{"formula": "tetragonal NaLaOS", "sg": "P4/nmm", "xc": "MACE-MPA-0 (machine-learned potential)", "elastic stiffness constant C44 [GPa]": 22.17}
{"formula": "tetragonal NbTaLi2O6", "sg": "P4/m", "xc": "LAK", "computed E_gap [eV]": 2.68}